Computed values

At the PET-OMat-S (machine-learned potential) level, Hf6RuTeSe [P-6] shows an arithmetic mean of the Voigt and Reuss shear moduli of 46.87 GPa, a modulus of elasticity (Hill average) of 124.0 GPa, an elastic tensor component C11 of 163.7 GPa, an elastic tensor component C12 of 92.64 GPa, an elastic tensor component C13 of 90.39 GPa and an elastic tensor component C33 of 174.4 GPa.
According to HSE06, K3CeP2S8 [P21/c] has a calculated bandgap energy of 3.55 eV.
At the MACE-MPA-0 (machine-learned potential) level, gamma-trititanium pentaoxide [C2/c] shows a formation enthalpy of -3.10 eV per atom. Experiment gives Ti3O5 (β) a formation enthalpy of -585 kcal/mol (298 K).
At the PBEsol level, cubic Mg6GeO8 [Fm-3m] (remark: doubtful) shows a m_h* (harmonic average over directions) of 1.121 m_0.